Calculated properties

When a complex of a vacancy on the N sublattice and a Sc-on-Al substitution (V_N–Sc_Al) in aluminum nitride AlN (charge +3, atom: Sc with 4 N at 2.00 to 2.86 Å, part of the defect) is calculated with PBEsol ΔSCF on r2SCAN geometries (remark: such values missed their lab check, which had only other elements), the Sc 2p binding energy minus that of scandium substituting for aluminum in charge state 0 is 2.18 eV.

When N on O's site next to Ta on Hf's site in HfZrO4 (space group Pc) (an ordered alloy, in its lowest form at each charge) is calculated with DD-r2SCAN (remark: the supercell may bias an open shell's anisotropy; not checked against measurements), the dE_f/dε_∥ ((001) biaxial strain, tension positive, charge state -1, EF = E_VBM) is -7 meV/% and the formation energy change per unit tensile strain under [100] uniaxial stress, q = -1, EF at the valence band maximum is 33 meV/%.

We ran optB88-vdW//rev-vdW-DF2 on MoO₂I(a) → MoOI(a) + O(a) on the Mo(111) facet (remark: the same calculation in rev-vdW-DF2 missed its lab check; a pose with a barely broken bond is lower) and found that its barrier height from the adsorbed reactant to the transition state is 0.66 eV.

We ran RPBE on the Σ17 (410)[001] symmetric tilt grain boundary in fcc Cu (pulled along its normal at 0 K with the lateral lattice held, 54-site bicrystal 3.6 Å across at its narrowest with boundaries 12 Å apart) (remark: not checked against measurements) and found that its Δσ_ITS relative to the perfect crystal pulled along the same direction in its primitive cell is -40.8 %.

We ran HSE06 on a Ge dangling bond (backed by two Si and one Ge) near the interface of SiO2 on relaxed Si0.5Ge0.5(001) (0.5 Å into the Si0.5Ge0.5 from interface 2, total charge -1, reaction: Ge-H → H in one of that atom's back bonds) (remark: one path at one site in one model; the products have a lower arrangement; this method missed its lab check) and found that its energy of the final state relative to the neutral passivated site alone and an electron at the conduction edge of Si0.5Ge0.5 is 1.60 eV.

We ran r2SCAN on r2SCAN+rVV10 geometries on a Hf atom (in a molecule with no bond to the surface; bonded to 4 N) of intact adsorbed Hf(NEt2)4 on TMS-functionalized α-cristobalite SiO₂(101) with 2.4 O-TMS and 2.4 OH per nm² (θ = 0.61 nm⁻²) (remark: one of several forms of this termination) and found that its Hf Bader charge (ground state) is 2.31 e, its q_Bader(Hf) with the core hole (hole charge included) is 2.30 e and its extra electrons in the adsorbate's Bader volumes with the core hole relative to the ground state (overestimate of charge transfer) is 0.05.

When the 10 non-hydroxyl O atoms (those within 4 Å of the defect) at interstitial H (charge +1; as a hydroxyl; nearest metals In at 2.6 Å, In at 2.6 Å, In at 2.7 Å, Zn at 2.8 Å and Zn at 2.9 Å) in In-Zn-O in the amorphous phase (In:Zn at. ratio 2:1) is calculated with r2SCAN (remark: not checked against measurements; a learned potential made the glass; without the cell's charged background, about 0.2 eV higher per unit of positive charge), the initial-state ⟨EB(defect) − EB(no defect)⟩ for the O 1s level of the same atoms is 0.08 eV.

When the band of the wag of H bonded to two B (mixed with the bend of BH bonded to B and Si; wag of BH2 bonded to B; the higher in wavenumber of 2 such; one mode per cell) at the reacting site after the step Si-H* + B2H6 → Si-B2H5* + H2 on H-passivated Si(100)-2×1 surface made up of H–Si–Si–H dimers (slab model with a cell area of 1.2 nm²) is calculated with PBEsol (remark: not checked against measurements; the product may have lower forms; rough, from few k-points), the infrared intensity per cell, sum of the two in-plane polarizations is 15 km/mol.

When the bimolecular gas-phase exchange Ga(CH₃)₃ + BBr₃ → Ga(CH₃)₂Br + BBr₂CH₃ is calculated with PBE0-D3(BJ)//ωB97X-D3(BJ) (remark: not checked against measurements), the ΔHr(T = 298 K) is -113.3 kJ/mol.

When an O atom (of a hydroxyl; neighbours In at 2.23 Å (which has 5 O), In at 2.23 Å (5 O), In at 2.27 Å (6 O); H at 0.988 Å; 0.99 Å from the defect) at interstitial H (charge +1; as a hydroxyl; nearest metals In at 2.6 Å, In at 2.8 Å, In at 2.9 Å, In at 2.9 Å and In at 3.1 Å) in In-Zn-O in the amorphous phase (In:Zn at. ratio 5:1) is calculated with LAK on r2SCAN geometries (remark: such values missed their lab check; a learned potential made the glass), the C_Q (e²qQ/h) of ¹⁷O is -5.61 MHz and the electric field gradient asymmetry parameter is 0.17.

When AlN, layered hexagonal, buckling suppressed by constraint, cation-site dopants Zn (8.33%) and Ti (8.33%) (on a wurtzite-phase (0001) template at -2% epitaxial strain, single quasirandom Al₄₀Zn₄Ti₄N₄₈ supercell) is calculated with r2SCAN+rVV10, the effective coordination number around N is 3.3 and the mean bond length around N is 1.795 Å.

We ran r2SCAN ΔSCF on HSE06 geometries on an Al atom (bonded to 4 N at 1.85 to 1.95 Å; 4.3 Å from the defect's centre; 1.3 Å into the Al0.25Ga0.75N from the interface at the N face (000-1) of Al0.25Ga0.75N) at interstitial H (charge +1; 5.1 Å into the Al0.25Ga0.75N from the interface at the N face (000-1) of Al0.25Ga0.75N) in a stack of Si₃N₄/Al₀.₂₅Ga₀.₇₅N (polar faces) (remark: atoms' shifts narrowly missed their lab check; one small model of the interface; the frozen core made Al's shifts 12% off in test molecules) and found that its XPS binding-energy shift of Al 2p from the same atom's defect-free value is 0.85 eV.

We ran HSE06 ΔSCF on r2SCAN+rVV10 geometries on a Br atom (in Br3Si; bonded to Si, and to Zr of the surface) of reacted SiBr4 (split into Br3Si (on O and Zr) and Br (on Zr)) on clean m-ZrO₂(-111) (θ = 0.75 nm⁻²) (remark: not checked against measurements; other products may be lower) and found that its EB(Br 3d5/2) − EB(Br 3d5/2, Br bonded to Si in SiBr₄ gas) is -0.71 eV.

We ran PBEsol on nonpolar orthorhombic Pbcn Hf₀.₅Zr₀.₅O₂ co-doped with 3.12% Al on the cation sublattice and 1.56% H on the anion sublattice (σ = 0, single SQS configuration, Zr₁₆Hf₁₅AlO₆₃H) (remark: not checked against measurements) and found that its energy above the polar orthorhombic phase (Pca2_1) is 82.3 meV per formula unit.

When a near-interface V_Ga at HfO₂/GaAs(110) (distance 7.1 Å into GaAs from interface 2, (110) lower face of GaAs meeting HfO₂, site coordinated by 4 As) is calculated with HSE06 (remark: one site in one model; the defect moves or rebonds away from this site; this method missed its lab check), the (+1/-2) charge transition level above the a-HfO₂ VBM is 3.61 eV and the EC − Et (+1/-2, a-HfO₂) is 1.94 eV.

When a Fe-on-La substitution (Fe_La) in hexagonal La₂O₃ (space group P-3m1) (charge +1, spin 3, about Cs symmetry, nucleus: La with 7 O at 2.33 to 2.71 Å, 3.38 Å from the atom with the most spin) is calculated with HSE06 (remark: hardly checked against measurements for such a metal; the isotropic part lacks core polarization), the A_iso(¹³⁹La) is 4.50 MHz and the axial component T of the ¹³⁹La A-tensor (A∥ = a_iso + 2T) is 0.57 MHz.

We ran r2SCAN on an In atom (bonded to 5 O; 3.47 Å from the defect) at interstitial H (charge -1; as H on metal; nearest metals In at 1.8 Å, In at 3.1 Å, In at 3.4 Å, In at 3.5 Å and In at 3.5 Å) in amorphous 4:1:1 indium-gallium-zinc oxide (remark: such values missed their lab check, which had only other elements; a learned potential made the glass; usually not the lowest form at this charge) and found that its ¹¹⁵In quadrupole coupling C_Q (eQV_zz/h) is 268 MHz and its electric field gradient asymmetry parameter is 0.16.

We ran RPBE on r2SCAN geometries on Sbᵢ migration in cobalt silicide CoSi₂ (space group Fm-3m) (remark: not checked against measurements; a lower, disordered structure isn't counted) and found that its activation energy for migration in three dimensions is 2.10 eV and its transition-state solution energy of Sb, highest saddle, vs. elemental bulk Sb is 5.66 eV.

We ran HISS on Fe replacing In near the interface of an amorphous HfO₂ layer on amorphous In₂O₃ (at a depth of 3.0 Å in amorphous In₂O₃ from interface 1) (remark: one site in one model; one charge is only metastable; the glass itself may hold the carrier; includes a wider rearrangement of the stack; involves a charge at which the stack's own anions bond to each other) and found that its (+4/+3) charge transition level above the a-In₂O₃ VBM is -0.46 eV.

We ran HSE06 on yttrium and molybdenum co-doped ZrO₂, monoclinic P21/c polymorph, 6.25% and 3.12% of cation sites respectively (σ = 0, single SQS configuration, Zr₂₉Y₂MoO₆₄) (remark: not checked against measurements) and found that its smallest of the three pseudocubic lattice parameters is 5.162 Å, its middle pseudocubic lattice parameter is 5.203 Å and its maximum pseudocubic lattice parameter is 5.342 Å.

We ran PBEsol on rock salt AlN with Ga on 4.17% of the cation sites and Gd on 4.17% of the cation sites (stress-free, one quasi-random Al44Ga2Gd2N48 cell) (remark: the same calculation in r2SCAN+rVV10 missed its lab check) and found that its relative energy (wurtzite phase = 0) is 283.0 meV per formula unit.

When a Ga atom (with a share of the trapped electrons; neighbours O at 1.89, 1.91 and 1.92 Å; nearest metal Zn at 2.45 Å; 3.36 Å from the defect) at interstitial H (charge -1; as a hydroxyl; nearest metals Zn at 2.5 Å, Zn at 2.6 Å, Ga at 2.7 Å, In at 2.9 Å and Zn at 3.0 Å) in amorphous In-Ga-Zn oxide (In:Ga:Zn = 1:1:2) is calculated with r2SCAN ΔSCF (remark: not checked against measurements; a learned potential made the glass; metals trap two of the electrons, and in HSE06 such forms are almost never as stable as charge +1; includes a lasting rearrangement of the glass; without the cell's charged background, about 0.2 eV higher per unit of positive charge), the Ga 2p chemical shift in binding energy, referenced to the average of all Ga sites in the defect-free film is -0.64 eV.

When a Ga atom (bonded to 4 O; to 5 O without the defect; 2.40 Å from the defect) at an O vacancy holding one H (charge +1; as H on metal; the missing O was bonded to 3 In and 1 Ga; nearest metals In at 2.3 Å, In at 2.4 Å, Ga at 2.4 Å, In at 2.5 Å and Ga at 2.8 Å) in amorphous 2:3:1 indium-gallium-zinc oxide is calculated with LAK on r2SCAN geometries (remark: such values missed their lab check; a learned potential made the glass), the NQCC C_Q for Ga-71 is 13.0 MHz.

When a Ga atom (neighbours O at 1.84, 1.84, 1.84 and 1.85 Å; nearest metal Zn at 2.98 Å; 3.2 Å from the defect) at interstitial H (charge +1; as a hydroxyl; nearest metals In at 2.7 Å, In at 2.8 Å, In at 3.0 Å, Ga at 3.2 Å and Ga at 3.3 Å) in amorphous InGaZnO4 of low density (5.53 g/cm³) is calculated with r2SCAN (remark: not checked against measurements; a learned potential made the glass; includes a lasting rearrangement of the glass; without the cell's charged background, about 0.2 eV higher per unit of positive charge; with the core hole its sign may differ), the initial-state contribution to the Ga 1s binding energy shift from the average over Ga atoms in the defect-free film is 0.05 eV and the initial-state Ga 1s core-level binding energy shift relative to the same atom in the defect-free structure is 0.52 eV.

When the gas-phase formation of W(PH₂)Cl₄ and HCl from WCl₅ and PH₃ by protonolysis is calculated with ωB97M-V//ωB97X-D3(BJ) (remark: this method missed its lab check on transition metals' reaction enthalpies; strong spin-orbit coupling is left out), the ΔHr(T = 298 K) is 34.6 kJ/mol, the Gibbs free energy of the products relative to the reactants at 100 °C and 1 bar is 32.7 kJ/mol, the Gibbs free energy of the products relative to the reactants at 200 °C and 1 bar is 31.7 kJ/mol, the Gibbs free energy of the products relative to the reactants at 300 °C and 1 bar is 30.4 kJ/mol and the Gibbs free energy of the products relative to the reactants at 400 °C and 1 bar is 28.9 kJ/mol.

We ran DLPNO-CCSD(T)/CBS//B3LYP-D4 plus ωB97M-V/SMD solvation on the SiH₃-SnH₃ + H₂O₂ reaction in water (Si–Sn bond oxidation, cluster model of SiGeSn) (3 further explicit waters, etchant at 1 mol/L, a second alternative to the lowest path found, multistep oxidation) (remark: this method missed its lab check) and found that its maximum Gibbs energy rise from the reactants or any minimum to a later transition state at 25 °C is 128.8 kJ/mol.

We ran r2SCAN on HSE06 geometries on a complex of a P-on-Si substitution and a B-on-Si substitution (P_Si–B_Si) in sinoite (Si₂N₂O) (charge +1, spin 1/2, about C1 symmetry, nucleus: Si with 1 O at 1.60 Å and 3 N at 1.70 to 1.81 Å, 1.81 Å from the atom with the most spin) (remark: not fully relaxed; the isotropic part lacks core polarization) and found that its ²⁹Si a_iso is 26.8 MHz and its b(²⁹Si) (A∥ = a + 2b) is 0.34 MHz.

We ran HSE06 on r2SCAN geometries on a Zn atom (neighbours O at 1.90, 1.95 and 1.98 Å; nearest metal Ga at 3.02 Å; 2.55 Å from the defect) at interstitial H (charge +1; as a hydroxyl; nearest metals Ga at 2.3 Å, Ga at 2.5 Å, Zn at 2.6 Å, Ga at 2.6 Å and Zn at 3.1 Å) in Ga-Zn-O in the amorphous phase (Ga:Zn at. ratio 5:1) (remark: such values missed their lab check; a learned potential made the glass) and found that its ⁶⁷Zn quadrupolar coupling constant C_Q is 37.7 MHz and its electric field gradient asymmetry parameter is 0.30.

We ran HSE06 on an Ag-on-Ga substitution (Ag_Ga) in gallium arsenide GaAs (charge -1, spin 1/2, about C1 symmetry, nucleus: As with 3 Ga at 2.42 to 2.44 Å and 1 Ag at 2.55 Å, with the most spin) (remark: sensitive to the k-mesh; rough, as it's sensitive to the k-mesh) and found that its CQ(⁷⁵As) is 47.4 MHz and its asymmetry parameter η is 0.01.

When Fe migration by the vacancy mechanism in Ti (space group P63/mmc) (on Ti's site, paired with a vacancy of Ti) is calculated with r2SCAN, the m_Fe at the TS is 2.55 μB, the relaxation volume at the saddle point is -11.2 Å³ and the nearest iron-titanium distance at the transition state is 2.39 Å.

When bismuth grain-boundary diffusion along the CSL Σ5 (210)[001] symmetric tilt boundary in face-centred cubic iridium is calculated with r2SCAN (remark: this method missed its lab check), the Bi–V pair migration energy along [001] (Ir sites) is 3.09 eV, the Bi–V pair migration energy along [1-20] (Ir sites) is 3.48 eV, the Bi interstitial(cy) migration barrier along [001] is 2.39 eV and the Bi interstitial(cy) migration barrier along [1-20] is 2.39 eV.

We ran rev-vdW-DF2 on Ti(CH3)2Cp2 adsorbed on Si-terminated C54-TiSi2(111) precovered with 2.8 (Cp) per nm² (periodic surface cell of 1.82 square nanometres) and found that its net charge of the adsorbed species by Bader analysis is -0.05 e, its change in work function due to adsorption is -0.26 eV and its highest harmonic vibrational frequency of the adsorbate is 3160 cm-1.